DFT results

r2SCAN meta-GGA run on oxygen vacancy in a TiN(001)/m-HfO2(010)/TiN(001) electrode stack, in m-HfO2, 9.9 Å from the outermost atomic plane of the electrode at interface 2, coordinated by 3 Hf, 9.4×10¹³ cm⁻² (remark: one site in one model) finished: defect charge state q at the Fermi level of the electrode = 0.00 e, defect-induced gain in Bader electrons of the electrode = 0.01, shortest Hf···Hf distance across the vacancy site = 3.28 Å
scalar-relativistic r2SCAN run on an isolated pair of neutral Mg and Ar atoms, lowest electronic state found finished: HOMO energy at 1.5 Å = -3.68 eV, HOMO energy at 1.6 Å = -3.68 eV, HOMO energy at 1.8 Å = -3.71 eV, HOMO energy at 2 Å = -3.80 eV, HOMO energy at 2.2 Å = -3.94 eV, HOMO energy at 2.4 Å = -4.10 eV
r2SCAN meta-GGA run on Ag segregated at the Σ5 (310)[001] symmetric tilt grain boundary in fcc Cu, most compressed Cu substitutional site, solute coverage 1/0.81 nm⁻² (remark: this method missed its lab check) finished: E_seg relative to a substitutional site in bulk Cu (negative if bound) = -0.11 eV
GGA-PBEsol run on Σ9 (111)/(-1-15)[1-10] asymmetric tilt grain boundary in bcc Ta (remark: the same calculation in r2SCAN missed its lab check; may depend on the cell's size) finished: grain-boundary energy, γ_GB = 1.456 J m⁻²